{"compound": "4H-carborundum", "system": "Mg_Si–B_Si pair, both on k sites of Si, spin moment 1 μB in charge state -2 and 0 μB in charge state -3, metastable in charge state -3", "method": "HSE06 hybrid DFT", "remark": "the pair isn't bound at some charges; such barriers missed their lab check, and real ones can be far lower", "classical capture barrier from the configuration-coordinate curves (electron capture at charge -2) [eV]": 0.18, "Marcus capture barrier (electron capture at charge -2) [eV]": 0.21, "Marcus capture barrier (hole capture at charge -3) [eV]": 1.73}
{"compound": "beta-gallia", "system": "V_Ga–Hf_Ga pair, Ga sites: CN = 4 to O, d_avg = 1.84 Å, and CN = 4 to O, d_avg = 1.84 Å, M = 1 μB (q = -1), 0 μB (q = -2), metastable at q = -2", "method": "r2SCAN meta-GGA", "remark": "it has rearranged away from the named sites; one charge is never the lowest (negative U); such barriers missed their lab check, and real ones can be far lower", "classical capture barrier from the configuration-coordinate curves (electron capture at charge -1) [eV]": 0.05, "Marcus capture barrier (electron capture at charge -1) [eV]": 0.15}
{"compound": "GaN (gallium mononitride)", "system": "Zn_Ga–Be_Ga pair, spin state with total moment 1 μB for defect charge +1 and 0 μB for defect charge 0", "method": "HISS", "remark": "one charge is never the lowest (negative U); such barriers missed their lab check, and real ones can be far lower", "classical capture barrier from the configuration-coordinate curves (electron capture at charge +1) [eV]": 0.92, "Marcus capture barrier (electron capture at charge +1) [eV]": 0.68, "classical capture barrier from the configuration-coordinate curves (hole capture at charge 0) [eV]": 0.01, "Marcus capture barrier (hole capture at charge 0) [eV]": 0.01}